the aqueous cleavage of the Si-Si bond of Si(OH)3-SiH(SiH3)2 (a cluster model of silicon) by HF2⁻, 3 further explicit waters, etchant at 1 mol/L, associative path; ωB97M-V/SMD//B3LYP-D4 (remark: this method missed its lab check); gas-phase electronic part of the Gibbs energy barrier at 25 °C -98.4 kJ/mol; continuum solvation part of the Gibbs energy barrier at 25 °C 75.9 kJ/mol; zero-point part of the Gibbs energy barrier at 25 °C 12.8 kJ/mol; thermal enthalpy part of the Gibbs energy barrier at 25 °C -1.6 kJ/mol; entropic (-TΔS) part of the Gibbs energy barrier at 25 °C 57.4 kJ/mol
the gas-phase protolysis Hf(NH2)2F2 + NH3 → Hf(NH2)3F + HF; CCSD(T)//ωB97X-D3(BJ) (remark: the same calculation in ωB97M-V missed its lab check on transition metals' reaction enthalpies); reaction enthalpy at 298 K 109.4 kJ/mol
reaction Mo((CH3)3CN)2(N(CH3)2)2* → Mo(CH3C(CH2)(CH3)N)((CH3)3CN)(N(CH3)2)2* + H* on Si-terminated tetragonal MoSi2(112) precovered with 19.4 Mo per nm², periodic surface cell of 1.65 square nanometres; harmonic transition-state theory on RPBE//rev-vdW-DF2 (remark: may be too fast, as any rise to the separated fragments isn't counted); log10 of the reaction probability per collision from the gas (300 °C) -0.5
ordered Hf0.5Zr0.5O2 (space group Pc), N_{O} center, O site, CN = 2 Hf + 2 Zr, ⟨d⟩ = 2.19 Å, M = 0 μB (q = +5) and 1 μB (q = +4), metastable geometry for q = +5; DD-r2SCAN (remark: it has rearranged away from the named sites; a lower electronic state was found; one charge is never the lowest (negative U); an unsure charge correction; a lower structure may be missing; the host also self-traps holes; such values missed their lab check); vertical photoionization energy (hole release from charge +5) 1.99 eV
amorphous Ga-Zn oxide (Ga:Zn = 1:1), O atom (bonded to 2 Ga and 1 Zn at 1.81 to 1.95 Å), defect-free, quenched sample 5; r2SCAN with semicore states (remark: such values missed their lab check; a learned potential made the glass); quadrupole coupling C_Q of ¹⁷O 4.76 MHz
tetragonal Ru2Al3 (space group I4/mmm), C at a vacancy trap on the Al sublattice, lowest of the inequivalent Al sites, C coordinated by 4 Ru and 1 Al, vacancy formation included, C referenced to diamond, removed Al referenced to the pure element; PBEsol on rescaled r2SCAN geometries (remark: not checked against measurements); solution energy (without zero-point energy) 2.50 eV
non-crystalline SiC hydrogenated to 42 at.% H (cell formula Si40C44H60), reaction Si-Si + H2S → Si-SH + H-Si of one molecule with one Si-Si bond, for cleavage of one typical 2.31 Å bond between the Si under attack (bound to 1 H, 2 C, 1 Si) and the departing Si (bound to 2 C, 2 Si, at 103°, 113° and 114° to that bond); rev-vdW-DF2 on r2SCAN+rVV10 geometries (remark: the same calculation in r2SCAN+rVV10 missed its lab check on reaction energies; the glass is a bond-switching model); reaction energy (from the free gas and the empty glass, negative if favourable) 1.13 eV
O2 adsorbed on GaN(10-10), with one F on each top Ga and one H on each top N, coverage 1.01 per nm², intact; RPBE-D3//r2SCAN+rVV10 (remark: not checked against measurements; at best metastable, as a reacted form is lower in r2SCAN+rVV10); adsorption energy (negative if bound) -0.14 eV
a shorted capacitor of polar (Pca21) Hf0.5Zr0.5O2 (001) between Mo(110) electrodes, 8 cation planes thick, ordered alloy, bcc Mo strained to fit the film, single domain, polarization counted from cubic fluorite, with Ge in place of all the outermost cations at its top interface, polarized away from the top interface; PBEsol on r2SCAN+rVV10 geometries (remark: not checked against measurements; an interface reacted; the film became distorted at an interface); out-of-plane electric field in the film (negative if it opposes the polarization) -6.5 MV/cm
(0001)-oriented β-Si3N4 with surface concentrations of 6.0 × 10¹⁴ OH/cm² and 6.0 × 10¹⁴ NH/cm², C atom (bonded to 3 H and C; 2.7 Å above the adsorbate-free surface's top heavy atom) of intact adsorbed GaEt3, adsorbate coverage of 0.67 per nm²; PBEsol ΔSCF on r2SCAN+rVV10 geometries (remark: its lab check passed, but had no case like this; the surface is metastable, as it has a lower form); core-level C 1s binding energy (from the vacuum level of the adsorbate-free surface, calibrated to one measured line) 289.28 eV
Ga-Zn-O in the amorphous phase (Ga:Zn at. ratio 1:5), O atom (bonded to 1 Ga and 2 Zn; 2.96 Å from the defect) at interstitial H (charge +1; as a hydroxyl; nearest metals Zn at 2.3 Å, Zn at 2.4 Å, Zn at 2.4 Å, Ga at 2.6 Å and Zn at 3.1 Å); r2SCAN (remark: such values missed their lab check; a learned potential made the glass; includes a lasting rearrangement of the glass); quadrupole coupling C_Q of ¹⁷O 4.61 MHz; field-gradient asymmetry η 0.15
In-substituted wurtzite GaN (16.7% cation-site substitution), ε = +2% (biaxial), (0001) film, Ga40In8N48 SQS supercell, collective wurtzite-to-wurtzite inversion via the layered-hexagonal geometry; r2SCAN (remark: not checked against measurements); switching barrier 456.0 meV per formula unit; energy of the reversed state relative to the start, with the dopants left in place 0.1 meV per formula unit; spontaneous polarization (half the charge switched along c) 120.8 μC/cm²